Calculated properties

[DFT-PBEsol] Ba3Ga2Si2 (C2/m), Ge_Si, 1 in 10 (remark: doubtful: it relaxed to a cell whose proportions differ from the given one's by over 8%): density of states within about 0.4 eV of the Fermi level = 0.506 states/eV per atom
[TM] BaPdCuSb2 (P4/nmm), (100) surface, 4.7 Å film (remark: doubtful: it includes the strain energy of another functional's geometry): surface energy = 0.8 J/m2
[HSEsol] SnCoGe (F-43m), (110)-oriented surface, 6.2 Å film (remark: doubtful: it includes the strain energy of another functional's geometry): surface energy = 1.3 J/m2
[HISS] PdNi2Sn4 (R-3m): density of states within about 0.2 eV of the Fermi level = 0.261 states/eV per atom
[DD-PBE0] NaBiZr2O6 (R3): calculated widest gap near the Fermi level = 5.002 eV, calculated gap between filled and empty levels = 5.002 eV
[DFT-PBEsol] AuGeAs2 (I-42d), neutral Ge vacancy, 32-atom cell: density of states within about 0.4 eV of the Fermi level = 0.478 states/eV per atom
[r2SCAN+rVV10] FeCl4 (Cmmm), neutral Fe-on-Cl antisite (1-fold site), 30-atom cell (remark: doubtful: the moment doesn't fit the electron count, so bands are partly filled on this k-mesh): net spin moment of the cell = 5.667 μB, largest spin moment on one atom = 3.860 μB
[DFT-r2SCAN] Sr3AgIn (Cmcm): formation energy = -0.3 eV/atom
[DFT-r2SCAN] LaInAl (P31m), Ag_In, 1 in 9: substitution energy = 0.5 eV
[DFT-r2SCAN] BeCd2O3 (Cmc21): calculated widest gap near the Fermi level = 1.189 eV, calculated gap between filled and empty levels = 1.189 eV
[DFT-r2SCAN] ordered Sc0.4In0.4Ga0.2N (C2/m): shortest distance between two atoms = 2.179 Å
[DFT-r2SCAN] CuZnF5 (C2/c) (remark: not the ground state): lattice constant a = 8.285 Å, lattice constant b = 6.091 Å, lattice constant c = 7.204 Å